First-principles data

alpha-quartz GeO2 in P3121, F on O's site next to F on O's site, charge +1, spin 1/2, about C1 symmetry, nucleus: F with 1 Ge at 1.72 Å, part of the defect, 3.2 Å from the atom with the most spin
functional: r2SCAN on HSE06 geometries
remark: this charge is never the stable one; in a test radical the isotropic part was over 25% off the all-electron value
a_iso(¹⁹F): 4.68 MHz
axial component b of the fluorine-19 hyperfine interaction (A∥ = a_iso + 2b): 1.47 MHz

HfO2 in Pca21, F on O's site next to N on O's site, charge -1, spin 1/2, on the O site with 3 Hf at a mean 2.10 Å and the O site with 4 Hf at a mean 2.18 Å, about C1 symmetry, nucleus: F with 3 Hf at 2.15 to 2.31 Å, part of the defect, 2.15 Å from the atom with the most spin
functional: PBEsol on HSE06 geometries
remark: this charge is never the stable one; the electron may be partly the host's own; in a test radical the isotropic part was over 25% off the all-electron value
a_iso(¹⁹F): -2.21 MHz
axial component b of the fluorine-19 hyperfine interaction (A∥ = a_iso + 2b): 4.78 MHz

HfZrO4 in Pc, F on O's site next to La on Zr's site, polar orthorhombic phase, Hf and Zr in alternate (001) planes, charge +1, spin 1/2, on the O site with 2 Hf and 1 Zr at a mean 2.11 Å, about C1 symmetry, nucleus: F with 2 Hf at 2.11 to 2.19 Å and 1 La at 2.47 Å, part of the defect, 3.42 Å from the atom with the most spin
functional: r2SCAN on HSE06 geometries
remark: a lower, rearranged state exists; in a test radical the isotropic part was over 25% off the all-electron value
a_iso(¹⁹F): -0.01 MHz
axial component b of the fluorine-19 hyperfine interaction (A∥ = a_iso + 2b): 1.18 MHz

bixbyite indium(III) oxide in Ia-3, no. 206, Hf_{In}–F_{i} pair, charge +1, spin 1/2, on the In site with 6 O at a mean 2.19 Å, about C1 symmetry, nucleus: F with 1 Hf at 2.07 Å, 1 In at 2.17 Å and 1 O at 2.23 Å, part of the defect, 2.23 Å from the atom with the most spin
functional: DD-PBE0 on HSE06 geometries
remark: a lower, rearranged state exists
a_iso(¹⁹F): 148 MHz
axial component b of the fluorine-19 hyperfine interaction (A∥ = a_iso + 2b): 146 MHz
∫(ρ↑ − ρ↓) dV over the atom's Voronoi cell: 0.070 electrons

A-lanthana, Al_{La}–F_{O} pair, charge 0, spin 1/2, on the O site with 6 La at a mean 2.73 Å, about C1 symmetry, nucleus: F with 5 La at 2.56 to 2.91 Å and 1 O at 2.94 Å, part of the defect, 2.72 Å from the atom with the most spin
functional: HSE06 hybrid DFT
remark: the cell is far too small for this state; in a test radical the isotropic part was over 25% off the all-electron value
a_iso(¹⁹F): 5.59 MHz
axial component b of the fluorine-19 hyperfine interaction (A∥ = a_iso + 2b): 0.39 MHz